cubic Al in Fm-3m, no. 225, Cl adatom on the (111) surface, Cl adsorbed mid-terrace on unreconstructed vicinal (332), coordinated to 2 terrace Al, close-packed B-type steps (triangular microfacet), terrace width 13.1 Å, one Cl per 8.5 Å of step by PBEsol (remark: not checked against measurements) -> energy relative to the most stable terrace site 0.08 eV
pristine TiN(100), ordered monolayer of the carboxylic acid C19H38O2 (R-COOH → RCOO* + ½ H2, R = octadecyl) by r2SCAN+rVV10 on rev-vdW-DF2 geometries (remark: this kind of calculation missed its lab check) -> surface coverage that minimizes the energy per molecule (out of 3.2, 3.74 and 4.48) 4.48 molecules/nm²
*CCCHO → *CCCO + *H over Rh(100) by RPBE//rev-vdW-DF2 -> activation barrier relative to the adsorbed reactant 0.71 eV
gaseous HCOOH, name: formic acid by G0W0@ωB97X-D3(BJ)//ωB97X-D3(BJ) -> binding energy of occupied level 1 counted down from the HOMO, degenerate levels counted once 11.6 eV, binding energy of occupied level 2 counted down from the HOMO, degenerate levels counted once 12.7 eV, binding energy of occupied level 3 counted down from the HOMO, degenerate levels counted once 15.1 eV, binding energy of occupied level 4 counted down from the HOMO, degenerate levels counted once 16.1 eV, binding energy of occupied level 5 counted down from the HOMO, degenerate levels counted once 17.4 eV, binding energy of occupied level 6 counted down from the HOMO, degenerate levels counted once 18.3 eV
diamond-cubic Ge in Fd-3m, no. 227, complex formed by substitutional Bi and substitutional C (Bi_{Ge}–C_{Ge}), at the measured lattice, charge 0, spin 1/2, about C3v symmetry, nucleus: Ge with 4 Ge at 2.45 Å, 8.37 Å from the atom with the most spin, mean of 3 alike by DD-PBE0 on HSE06 geometries -> Voronoi spin population of the atom 0.015 electrons
reaction Hf(N(CH3)2)Cp(NH)* + H* → HfCp(NH)* + HN(CH3)2* on Hf/N-terminated HfN(100) by RPBE//rev-vdW-DF2 (remark: this method puts whole depositions too far uphill) -> ΔEr (each adsorbed species calculated separately) 1.11 eV
α-cristobalite SiO2(101) with a single-silanol density of 4.9 nm⁻², band of the bend of OH bonded to Si (mixed with the Si-O stretch of OH bonded to Si; motion of the slab's own bonds; the lower in wavenumber of 2 such; one mode per cell) at the reacting site before the step O-SiMe3* + MoO2Cl2 → O-MoO2Cl* + SiMe3Cl (earlier: SiMe3(NMe2) binds at O-H and loses NMe2 as HNMe2), in-plane cell area of 1.6 nm² by rev-vdW-DF2 (remark: such values missed their lab check in r2SCAN+rVV10) -> harmonic wavenumber 866 cm^-1
free-standing Hf0.5Zr0.5O2 slab (parent phase: tetragonal P42/nmc, orientation: (101), cation layers: 5), alternating Hf/Zr planes, coverage of 4 O_ads (peroxo) per 45 Å² per side, indexed to a 3.6 × 3.6 × 5.2 Å cell by r2SCAN+rVV10 (remark: not checked against measurements; it may have no barrier to the lower form; only metastable) -> E_surf (mean of both faces, relative to the crystal and free O2 at 0 K) 2.15 J m-2, energy measured from the monoclinic (P21/c) bulk and a reservoir of free O2 at 0 K 700.2 meV per cation, energy relative to the most stable structure found for this film 12 meV per cation, abs. face-to-face vacuum-level offset 0.06 eV
amorphous phase of In-Ga-Zn-O with 1:1:4 cation stoichiometry, O atom (bonded to 1 In, 1 Ga and 2 Zn; 2.98 Å from the defect) at an O vacancy holding one H (charge +1; as H on metal; the missing O was bonded to 2 Ga and 2 Zn; nearest metals Ga at 1.8 Å, Ga at 1.9 Å, Zn at 2.5 Å, Zn at 2.7 Å and Zn at 3.3 Å) by LAK on r2SCAN geometries (remark: such values missed their lab check; a learned potential made the glass; includes a lasting rearrangement of the glass) -> C_Q (e²qQ/h) of ¹⁷O 3.25 MHz
reaction WCl6(gas) + 3/2 CH3OH(gas) ⟶ W(solid) + 3/2 CO(gas) + 6 HCl(gas) by CCSD(T) with measured sublimation enthalpies -> enthalpy of reaction at 298 K 1.24 eV
CH on Ir(211) with 5.5 preadsorbed O atoms per nm², in-plane cell area 1.09 nm² by RPBE//rev-vdW-DF2 (remark: the same calculation in rev-vdW-DF2 missed its lab check on clean surfaces) -> formation energy w.r.t. CH4(g) + H2(g) 0.79 eV, shift in adsorption energy vs. the clean surface (positive if weaker) -0.02 eV
1.4×10²¹ cm⁻³ Si-doped InAlP2 (P-4m2 host, In-site dopant fraction 12.5%), ordered alloy phase, periodic dopants in the neutral charge state, undoped r2SCAN lattice vectors, spin-orbit effects omitted by LAK on r2SCAN geometries (remark: the same calculation in HSE06 missed its lab check; the sampled k-points may miss some valleys) -> electron optical mass in the jellium-doped pure host at equal carrier density 0.490 mₑ, unscreened ħω_p (undoped host, same electron count, jellium background) 1.96 eV
Pca2₁ HfO2 with Mg on 3.12% and Ta on 6.25% of the cation sites, fully relaxed at zero stress, one Hf29Ta2MgO64 special quasirandom structure, uniform switching path that exchanges the polar and spacer layers by LDA (remark: not checked against measurements) -> ferroelectric switching barrier 121.4 meV per formula unit, energy of the switched state referenced to the as-built state, dopants staying on the same sites -1.0 meV per formula unit, spontaneous polarization Ps (half the switched charge along c) 56.7 μC/cm2
amorphous phase of In-Ga-Zn-O with 4:1:1 cation stoichiometry, metal atom (of those within 4 Å) whose 1s level changes most at interstitial H (charge +1) by LAK ΔSCF on r2SCAN geometries (remark: not checked against measurements; a learned potential made the glass; without the cell's charged background, about 0.2 eV higher per unit of positive charge; some sites aren't minima in HSE06; some sites include a lasting rearrangement of the glass) -> Ga 2p BE shift vs. the defect-free film's Ga mean (average of 4 Ga sites) 0.18 eV, lowest shift in Ga 2p core-electron binding energy (ΔCEBE) among 4 gallium sites, measured from the gallium mean in the defect-free film -0.60 eV, ΔBE(Ga 2p) relative to the Ga mean in the defect-free film (max of 4 Ga sites) 0.62 eV, In 3d BE shift vs. the defect-free film's In mean (average of 22 In sites) 0.24 eV, lowest shift in In 3d core-electron binding energy (ΔCEBE) among 22 indium sites, measured from the indium mean in the defect-free film -0.39 eV, ΔBE(In 3d) relative to the In mean in the defect-free film (max of 22 In sites) 0.74 eV
the reaction CH3CH2OH* → CH3CH2O* + H* on Mo(110) precovered with 5.3 I per nm², 1.12 nm² cell by rev-vdW-DF2 (remark: this method missed its lab check on clean surfaces' barriers; the layer rearranges into a higher form than its reference, and a lower one may exist; any barrier to entering the layer is left out) -> energy of the activated complex relative to the reactant in the gas phase -0.32 eV
interstitial-type H defect near the interface of an orthorhombic HfO2(100) layer on non-crystalline Al2O3, z = 3.5 Å into a-Al2O3 (z = 0 at interface 1), nearest bonded atoms 1 O at q = +1 and 2 Al at q = -1 by HISS (remark: one site in one model; a metastable level in HSE06; the same calculation in HSE06 missed its lab check) -> (0/-1) charge transition level above the VBM of orthorhombic HfO2 3.06 eV